First-principles data

According to DFT (r2SCAN), Pt12Ti3V in P4/mmm has a states at the Fermi level of 0.37 per eV per atom.
According to DFT (r2SCAN), Al3Hf2Ru in R-3m has a states at the Fermi level of 0.74 per eV per atom.